DFT results

## wurtzite aluminum nitride (space group P63mc, No. 186), complex formed by a missing nitrogen atom and a scandium-for-aluminum substitution (v_N–Sc_Al), charge 0, spin 1/2, about Cs symmetry, nucleus: Al with 3 N at 1.89 to 1.92 Å, 2.99 Å from the atom with the most spin, mean of 2 alike
PBEsol on HSE06 geometries results
net spin on the atom (in its Voronoi cell): 0.151 electrons

## monoclinic hafnium oxide, complex formed by a tin-for-hafnium substitution and a silicon-for-hafnium substitution (Sn_Hf–Si_Hf), charge -1, spin 1/2, about C1 symmetry, nucleus: Si with 4 O at 1.65 to 1.72 Å, part of the defect, 3.92 Å from the atom with the most spin
DFT-HSE06 results
remark: this charge is never the stable one
net spin on the atom (in its Voronoi cell): 0.008 electrons
net s spin on the atom (in its PAW sphere): 0.002 electrons
net p spin on the atom (in its PAW sphere): 0.003 electrons
net d spin on the atom (in its PAW sphere): 0.001 electrons

## bixbyite indium oxide (space group Ia-3, No. 206), complex formed by a gallium-for-indium substitution and an aluminum-for-indium substitution (Ga_In–Al_In), charge +1, spin 1/2, on the In site with 6 O at a mean 2.18 Å and the In site with 6 O at a mean 2.19 Å, about C1 symmetry, nucleus: Ga with 5 O at 1.91 to 2.06 Å, part of the defect, 2.71 Å from the atom with the most spin
DFT-HSE06 results
net spin on the atom (in its Voronoi cell): -0.007 electrons
net s spin on the atom (in its PAW sphere): -0.003 electrons
net p spin on the atom (in its PAW sphere): -0.005 electrons

## 4H-silicon carbide, cadmium-for-silicon substitution (Cd_Si), 4H polytype, charge -1, spin 1/2, on the hexagonal site of Si, about C1 symmetry, nucleus: C with 4 Si at 1.87 to 1.89 Å, 2.87 Å from the atom with the most spin, mean of 2 alike
r2SCAN on HSE06 geometries results
net spin on the atom (in its Voronoi cell): 0.034 electrons